Calculated properties

1. Pd2GeBi in Cm, no. 8, at 2.5 gigapascals: DFT-PBE density of states within about 0.2 eV of the Fermi level 0.342 states/eV per atom
2. CdNi2SiO6 in P-3m1: DFT-PBEsol density of states within about 0.2 eV of the Fermi level 0.445 states/eV per atom
3. ZrPd4AuZn2 in R-3m, no. 166, at 2.5 gigapascals: DFT (LDA) density of states within about 0.2 eV of the Fermi level 0.552 states/eV per atom
4. ordered Ta0.5Nb0.5P in Pmmn, no. 59: DFT-PBE density of states within about 0.2 eV of the Fermi level 0.617 states/eV per atom